{"formula": "C1 Nb1 Ti1", "sg": "R3̄m", "xc": "HSE06", "volume [Å³/atom]": 13.5}
{"formula": "K2PbZnF6", "sg": "Fm-3m", "xc": "LAK", "mean electron mass [m_e]": 0.75}